DFT results

[r2SCAN+U] CrSbO4 (I4_1md): nearest neighbours (Sb–O) = 1.96 Å, nearest neighbours (Cr–O) = 1.97 Å
[r2SCAN] SmMoO4Br (P-1): nearest neighbours (Mo–O) = 1.74 Å, nearest neighbours (Sm–O) = 2.35 Å, nearest neighbours (Sm–Br) = 2.93 Å
[r2SCAN] K3Rh2IrSe6 (C2/m): nearest neighbours (Ir–Se) = 2.53 Å, nearest neighbours (Rh–Se) = 2.54 Å, nearest neighbours (K–Se) = 3.23 Å
[r2SCAN+rVV10] C14H14N2O2S2 (P-1): nearest neighbours (H–N) = 1.02 Å, nearest neighbours (C–H) = 1.08 Å, nearest neighbours (C–N) = 1.34 Å, nearest neighbours (C–C) = 1.38 Å, nearest neighbours (O–S) = 1.43 Å, nearest neighbours (C–S) = 1.68 Å